[r²SCAN on HSE06 geometries] wurtzite GaN, Mn-Sc pair (Mn_Ga–Sc_Ga), charge -1, spin 5/2, about Cs symmetry, nucleus: Ga with 4 N at 1.91 to 1.97 Å, 3.17 Å from the atom with the most spin: ⁶⁹Ga quadrupole coupling constant = -12.3 MHz, spin-up minus spin-down electron count in the atom's Voronoi cell = 0.009 electrons